harmonic transition-state theory on RPBE//rev-vdW-DF2 run on the reaction CH2CHCHCO* → CHCHCHCO* + H* on Rh(211) finished: decadic logarithm of the forward rate coefficient in s⁻¹ at 200 °C = 5.8, decadic logarithm of the forward rate coefficient in s⁻¹ at 300 °C = 7.0, decadic logarithm of the forward rate coefficient in s⁻¹ at 400 °C = 7.9, common logarithm of the rate constant of the back reaction in s⁻¹ per site, at 300 °C and unit coverages = 7.1, log10 of the probability of reaction per surface impingement from the gas at 300 °C = 0.0
harmonic transition-state theory on rev-vdW-DF2 run on dissociation of adsorbed PF₂ into adsorbed PF and F on Ni/Si-terminated NiSi(010) (b < a < c setting) (remark: this method missed its lab check on barriers) finished: decadic logarithm of the forward rate coefficient in s⁻¹ at 200 °C = 10.9, decadic logarithm of the forward rate coefficient in s⁻¹ at 300 °C = 11.2, decadic logarithm of the forward rate coefficient in s⁻¹ at 400 °C = 11.4, common logarithm of the rate constant of the back reaction in s⁻¹ per site, at 300 °C and unit coverages = -0.3
harmonic transition-state theory on optB88-vdW//rev-vdW-DF2 run on Mo(NH₃)Br₂* dissociation to MoBr₂* + NH₃* on β-Mo₂N(001) (Mo/N termination) (remark: the same calculation in rev-vdW-DF2 missed its lab check on barriers) finished: decadic logarithm of the forward rate coefficient in s⁻¹ at 200 °C = 3.8, decadic logarithm of the forward rate coefficient in s⁻¹ at 300 °C = 5.5, decadic logarithm of the forward rate coefficient in s⁻¹ at 400 °C = 6.7
harmonic transition-state theory on rev-vdW-DF2 run on CH₃OH(ads) → CH₃O(ads) + H(ads) on the Mo(321) surface (remark: this method missed its lab check on barriers) finished: decadic logarithm of the forward rate coefficient in s⁻¹ at 200 °C = 11.7, decadic logarithm of the forward rate coefficient in s⁻¹ at 300 °C = 11.9, decadic logarithm of the forward rate coefficient in s⁻¹ at 400 °C = 12.1, common logarithm of the rate constant of the back reaction in s⁻¹ per site, at 300 °C and unit coverages = -4.0, log10 of the probability of reaction per surface impingement from the gas at 300 °C = 0.0
harmonic transition-state theory on optB88-vdW//rev-vdW-DF2 run on CHNH(ads) → HCN(ads) + H(ads) on the Ru(101̄1) surface (remark: the same calculation in rev-vdW-DF2 missed its lab check on barriers) finished: decadic logarithm of the forward rate coefficient in s⁻¹ at 200 °C = 2.5, decadic logarithm of the forward rate coefficient in s⁻¹ at 300 °C = 4.4, decadic logarithm of the forward rate coefficient in s⁻¹ at 400 °C = 5.8, common logarithm of the rate constant of the back reaction in s⁻¹ per site, at 300 °C and unit coverages = 3.2
harmonic transition-state theory on rev-vdW-DF2 run on Si₃H₈_ads → SiH₃SiHSiH₃_ads + H_ads on silicon-terminated NiSi₂(111) (remark: this method missed its lab check on barriers) finished: decadic logarithm of the forward rate coefficient in s⁻¹ at 200 °C = 7.9, decadic logarithm of the forward rate coefficient in s⁻¹ at 300 °C = 8.7, decadic logarithm of the forward rate coefficient in s⁻¹ at 400 °C = 9.3, common logarithm of the rate constant of the back reaction in s⁻¹ per site, at 300 °C and unit coverages = 2.2, log10 of the probability of reaction per surface impingement from the gas at 300 °C = -3.5
harmonic transition-state theory on r2SCAN+rVV10//rev-vdW-DF2 run on reaction of adsorbed MoCl₅ with adsorbed H to give adsorbed MoCl₄ and HCl on the Si-terminated hexagonal MoSi₂(101̄1) surface (remark: the same calculation in rev-vdW-DF2 missed its lab check on barriers; the surface itself rearranges; the saddle is only one stage's, and another may be higher; DFT didn't follow the whole path) finished: 200 °C forward rate constant per site at unit coverages, log10(k/s⁻¹) = -2.0, 300 °C forward rate constant per site at unit coverages, log10(k/s⁻¹) = 0.9, 400 °C forward rate constant per site at unit coverages, log10(k/s⁻¹) = 2.9, common logarithm of the rate constant of the back reaction in s⁻¹ per site, at 300 °C and unit coverages = 9.2
harmonic transition-state theory on rev-vdW-DF2 run on dissociation of adsorbed SiF into adsorbed F and Si on Ir(211) (remark: this method missed its lab check on barriers) finished: decadic logarithm of the forward rate coefficient in s⁻¹ at 200 °C = -7.1, decadic logarithm of the forward rate coefficient in s⁻¹ at 300 °C = -3.6, decadic logarithm of the forward rate coefficient in s⁻¹ at 400 °C = -1.1, common logarithm of the rate constant of the back reaction in s⁻¹ per site, at 300 °C and unit coverages = 6.7